BEEF-vdW on rescaled rev-vdW-DF2 geometries gives substitutional Si replacing one Ti atom at a depth of 4.2 Å beneath the TiN(100) surface (remark: the same calculation in rev-vdW-DF2 missed its lab check on pure metals; run without spin, though it may be magnetic) an energy to replace one titanium atom with silicon using the elemental solids as reservoirs of 3.76 eV. RPBE on rescaled rev-vdW-DF2 geometries gives Ta in place of one Ni atom 4.0 Å below the ferromagnetic Ni(111) surface (remark: the same calculation in rev-vdW-DF2 missed its lab check on pure metals) an E_sub (Ta from Ta(s), Ni to FM Ni(s)) of -0.87 eV. BEEF-vdW on rescaled rev-vdW-DF2 geometries gives Sc in place of one Rh atom 1.8 Å below the Rh(100) surface (remark: the same calculation in rev-vdW-DF2 missed its lab check on pure metals) an energy to replace one rhodium atom with scandium using the elemental solids as reservoirs of -2.36 eV and a seg. energy (ref. like site at depth 3.7 Å, negative favors this site) of -0.36 eV. r²SCAN+rVV10 on rescaled rev-vdW-DF2 geometries predicts that the Nb_Cu defect 1.2 Å below the Cu(110) surface (remark: the same calculation in rev-vdW-DF2 missed its lab check on pure metals) has an energy to replace one copper atom with niobium using the elemental solids as reservoirs of 1.17 eV and a seg. energy (ref. like site at depth 3.7 Å, negative favors this site) of -0.15 eV. BEEF-vdW on rescaled rev-vdW-DF2 geometries predicts that Rh in place of one Ru atom 3.9 Å below the stepped Ru(10-15) surface (remark: the same calculation in rev-vdW-DF2 missed its lab check on pure metals) has an energy to replace one ruthenium atom with rhodium using the elemental solids as reservoirs of 0.00 eV. PBEsol on r²SCAN geometries gives Na on Ni's site in amorphous Ni55W45 (mean over sites) (remark: not checked against measurements; a learned potential made the glass) an energy of substitution with Na and Ni chemical potentials taken from the bulk elements of 3.49 eV. rev-vdW-DF2 predicts that substitutional Sc at the Ru site 4.2 Å below the Ru/Si-terminated (110) surface of CsCl-type RuSi (remark: this method missed its lab check on pure metals) has an energy to replace one ruthenium atom with scandium using the elemental solids as reservoirs of 1.20 eV. RPBE on rescaled rev-vdW-DF2 geometries predicts that Cu in place of one Ti atom 2.2 Å below the Ti(0001) surface (remark: the same calculation in rev-vdW-DF2 missed its lab check on pure metals; magnetic, but relaxed without spin) has an energy to replace one titanium atom with copper using the elemental solids as reservoirs of 0.27 eV and a seg. energy (ref. like site at depth 4.5 Å, negative favors this site) of 0.18 eV. r²SCAN gives amorphous Ti35Al15N50 with one Ti atom replaced by Sb (mean of the per-site values) (remark: not checked against measurements; a learned potential made the glass) an energy of substitution with Sb and Ti chemical potentials taken from the bulk elements of 4.63 eV. PBEsol on r²SCAN geometries gives Be on Ta's site in amorphous Ta4N5 (mean over sites) (remark: not checked against measurements; a learned potential made the glass) an energy of substitution with Be and Ta chemical potentials taken from the bulk elements of 0.78 eV. PBEsol on r²SCAN geometries predicts that amorphous Ru37Ta37N26 with one Ru atom replaced by B (mean of the per-site values) (remark: not checked against measurements; a learned potential made the glass; only 2 sites gave a value) has an energy of substitution with B and Ru chemical potentials taken from the bulk elements of 0.48 eV. rev-vdW-DF2 gives Ti in place of one Si atom in the top plane of the Si-terminated ZrSi2(021) surface (axes c < a < b) (remark: this method missed its lab check on pure metals; magnetic, but relaxed without spin) an energy to replace one silicon atom with titanium using the elemental solids as reservoirs of 1.55 eV and a seg. energy (ref. like site at depth 5.6 Å, negative favors this site) of 0.43 eV. RPBE on r²SCAN geometries predicts that Sn on Ti's site in amorphous Ti38B25N37 (mean over sites) (remark: not checked against measurements; a learned potential made the glass) has an energy of substitution with Sn and Ti chemical potentials taken from the bulk elements of 4.46 eV. PBEsol on r²SCAN geometries gives amorphous Ta75Si25 with one Ta atom replaced by K (mean of the per-site values) (remark: not checked against measurements; a learned potential made the glass) an energy of substitution with K and Ta chemical potentials taken from the bulk elements of 5.80 eV. r²SCAN+rVV10 on rescaled rev-vdW-DF2 geometries predicts that one P atom filling a single Si vacancy 2.1 Å beneath the Sc-terminated (010) facet of ScSi (unit-cell axes c < a < b) (remark: the same calculation in rev-vdW-DF2 missed its lab check on pure metals; run without spin, though it may be magnetic) has a formation energy of substitutional P at the Si site relative to PH3(g) − 3/2 H2(g) and Si(s) of -0.81 eV. BEEF-vdW on rescaled rev-vdW-DF2 geometries predicts that substitutional Zn replacing one N atom in the outermost plane of the N-terminated ε-TaN(10-11) surface (off-site relaxation of Zn) (remark: the same calculation in rev-vdW-DF2 missed its lab check on pure metals; metastable, as the impurity lies lower away from the site) has a substitutional energy of Zn in place of N (Zn from bulk Zn, N to NH3 gas − 3/2 H2) of 1.82 eV and a seg. energy (ref. like site at depth 4.8 Å, negative favors this site) of -5.46 eV. r²SCAN gives amorphous W64B20N16 with one W atom replaced by Ag (mean of the per-site values) (remark: not checked against measurements; a learned potential made the glass) an energy of substitution with Ag and W chemical potentials taken from the bulk elements of 2.16 eV. rev-vdW-DF2 predicts that S in place of one Si atom in the top plane of the Si/Ti-terminated TiSi(210) surface (axes b < c < a) (remark: this method missed its lab check on pure metals) has an E_sub (S from H2S(g) − H2(g), Si to Si(s)) of -1.65 eV and a seg. energy (ref. like site at depth 5.0 Å, negative favors this site) of -1.61 eV. rev-vdW-DF2 predicts that Zr in place of one Ti atom 3.8 Å below the Si/Ti-terminated Ti5Si3(0001) surface (remark: this method missed its lab check on pure metals) has an energy to replace one titanium atom with zirconium using the elemental solids as reservoirs of 0.68 eV. PBEsol on r²SCAN geometries predicts that Re on Ti's site in amorphous TiSi (mean over sites) (remark: not checked against measurements; a learned potential made the glass) has an energy of substitution with Re and Ti chemical potentials taken from the bulk elements of 0.96 eV. r²SCAN+rVV10 on rescaled rev-vdW-DF2 geometries predicts that H in place of one Ir atom 3.8 Å below the Ir(100) surface (H sits at the side of the vacancy, whose formation is included) (remark: the same calculation in rev-vdW-DF2 missed its lab check on pure metals; the real surface reconstructs, unlike this one) has an E_sub(H_Ir), references ½ H2 gas and solid Ir of 2.00 eV. RPBE on r²SCAN geometries gives amorphous Mo2C with one Mo atom replaced by Ga (mean of the per-site values) (remark: not checked against measurements; a learned potential made the glass) an energy of substitution with Ga and Mo chemical potentials taken from the bulk elements of 0.47 eV. r²SCAN+rVV10 on rescaled rev-vdW-DF2 geometries gives Ru on one Si site 5.1 Å below the Si-terminated C49-TiSi2(021) surface (a<c<b cell choice) (remark: the same calculation in rev-vdW-DF2 missed its lab check on pure metals; the real surface would probably be partly covered by its own adatoms) an energy to replace one silicon atom with ruthenium using the elemental solids as reservoirs of 0.83 eV. RPBE on r²SCAN geometries predicts that amorphous Ni50Zr50 with one Ni atom replaced by Ta (mean of the per-site values) (remark: not checked against measurements; a learned potential made the glass; only 2 sites gave a value) has an energy of substitution with Ta and Ni chemical potentials taken from the bulk elements of 1.82 eV.